Calculations on CoN₃Ti₄ (P6₃/mmc) (wavelength: 555, thickness: 200) with r2SCAN, from the optical spectrum yield a plasma energy of the free electrons of 2.14 eV.
With HSE06, we obtain for ordered Cd₀.₅Zn₀.₅As₂ (F222) a computed least direct gap of 1.57 eV, a computed band gap with spin-orbit coupling of 1.01 eV, a density of 5.62 g/cm³ and an energy above competing phases of 38 meV/atom.
Calculations on MnPt₂Sc (P4/mmm) with PBEsol yield a largest spin polarisation along any direction of a current that phonons alone scatter of 0.00 %, a size of the mean spin polarisation of a current that phonons alone scatter of 0.00 % and a phonon-limited resistivity at 300 K along the best direction of 6.22 μΩ cm.
With r2SCAN, we obtain for SrLa7Ni4Se8S8 (Cm) a density of 5.68 g/cm³, a cohesive energy of 5.08 eV/atom and a states at Fermi level of 0.109 per eV per atom.
With r2SCAN+rVV10, we obtain for BaO₆TaV (P2₁) a volume of 13.0 Å³/atom.
Calculations on In₂MgO₆Sn (Ibca) (temperature: 300, bands: hse06, carriers: electrons, doping: 19) with perturbation theory (r2SCAN) yield an electronic permittivity, as AMSET was given it of 3.9.
Calculations on Bi₃NaSe₅ (C2/m) with r2SCAN+rVV10 yield a volume of 28.1 Å³/atom.
With r2SCAN, we obtain for BaLa₂MnSe₅ (I4/mcm) a volume of 27.9 Å³/atom.
With PBEsol, we obtain for H₆Th₂Y (Immm) a shear modulus of 29 GPa and a Young's modulus of 79 GPa.
With PBEsol, we obtain for CPV₂ MAX phase a bulk modulus of 246 GPa.
With TASK, we obtain for LiRhO2 (I41/amd) a computed band gap of 0.00 eV.
With r2SCANh, we obtain for BeZn8As6 (P21) a computed least direct gap of 0.80 eV, a density of 5.80 g/cm³ and an energy above competing phases of 28 meV/atom.
With r2SCAN, we obtain for F₄Ga₂O (P2₁/c) a volume of 10.7 Å³/atom.
With Ziman's formula (on r2SCAN's electron-phonon coupling, with PBEsol's spin-orbit correction), we obtain for Al₄Ir₃Os (P4/mmm) a rise of the phonon-limited resistivity with temperature at 300 K in r2SCAN, with any correction for spin-orbit coupling of 0.393 % per K.
With r2SCAN+rVV10, we obtain for As₄CdGa₂Ge (I4̄2m) (temperature: 300) a lattice thermal conductivity in its best direction at 300 K by the Boltzmann equation in r2SCAN of 13.20 W/(m K), a mean lattice thermal conductivity with one isotope of each element at 300 K by the Boltzmann equation in r2SCAN of 13.07 W/(m K), a share of the heat-carrying phonons' scattering that is by four-phonon collisions at 300 K by the Boltzmann equation in r2SCAN of 10.5 %, a free path beyond which half of the heat is carried at 300 K by the Boltzmann equation in r2SCAN of 187.9 nm, a lattice thermal conductivity along a at 300 K by the Boltzmann equation in r2SCAN of 13.20 W/(m K) and a lattice thermal conductivity along b at 300 K by the Boltzmann equation in r2SCAN of 13.20 W/(m K).
With r2SCAN+rVV10, we obtain for Ba₂HgO₆Te (Fm3̄m) a magnetic moment of 0.00 μB/atom.
Calculations on As₂Cs₅PSn (P2₁/c) with r2SCAN+rVV10 yield a density of 4.63 g/cm³, an energy above competing phases of 11 meV/atom and a cohesive energy of 2.46 eV/atom.
Calculations on the (010) surface of Ga₁₂N₁₄O₂Zn₅ (Pnnm) with r2SCAN yield an ionization potential of 4.48 eV.
With r2SCAN, we obtain for Ti₂Zr (C2/m) a density of 5.34 g/cm³, a cohesive energy of 4.95 eV/atom and a states at Fermi level of 1.023 per eV per atom.
Calculations on rock-salt LaO (Fm-3m) with r2SCAN yield a density of 7.54 g/cm³, a cohesive energy of 6.44 eV/atom and a states at Fermi level of 0.52 per eV per atom.
Calculations on ZnCoS2 (I-42d) with r2SCAN+rVV10 yield a density of 4.21 g/cm³, an energy above competing phases of 17 meV/atom and a cohesive energy of 3.92 eV/atom.
Calculations on O₅Si₂Tl₂ (P6₃/mmc) with HSE06 yield a computed band gap of 4.04 eV.
With r2SCAN+rVV10, we obtain for BaBiK (P6₃/mmc) a volume of 40.0 Å³/atom.
Calculations on molybdenum trioxide (R3) with r2SCAN yield a formation energy of -2.06 eV/atom. In the lab, MoO3 (molybdite, Pnma) shows a formation enthalpy of -745.2 kJ/mol, or -1.931 eV/atom (298 K).